Simulation summary

At the r2SCAN meta-GGA level, TaRhSi (Pnma, #62) shows an energy of formation of -0.89 eV/atom. At the r2SCAN+rVV10 level, KAlAs2O7 (P-1) shows an energy of formation of -2.02 eV/atom. According to r2SCAN meta-GGA, LiY2TcH6 (Fm-3m) has an energy of formation of -0.47 eV/atom. According to rev-vdW-DF2, LiOH·H2O (Pma2, #28) has an energy of formation of -1.30 eV/atom. In the lab, LiOH(H2O) (C2/m) shows a formation enthalpy of -188.77 kcal/mol, or -1.3643 eV/atom (single crystal, 298 K). According to r2SCAN meta-GGA, YPd4In3 (Im-3m, #229) has an energy of formation of -0.66 eV/atom. According to DFT (PBE), Nb2Pd2Zn (I4/mmm, #139) has an energy of formation of -0.38 eV/atom. At the r2SCAN meta-GGA level, HoAl3SiC4 (P3m1, #156) shows an energy of formation of -0.34 eV/atom. At the r2SCAN+U level, LiCo2CrO4 (Cmmm, #65) shows an energy of formation of -1.81 eV/atom. According to r2SCAN+rVV10, Rb2HgS2 (I4/mmm, #139) has an energy of formation of -0.99 eV/atom. According to r2SCAN+rVV10, Ar2Hg (P-3m1) has an energy of formation of 0.03 eV/atom. At the r2SCAN meta-GGA level, ZrIrBi (F-43m, #216) shows an energy of formation of -0.79 eV/atom. At the r2SCAN+D4 level, BiIBr2 (C2/m, #12) shows an energy of formation of -0.68 eV/atom.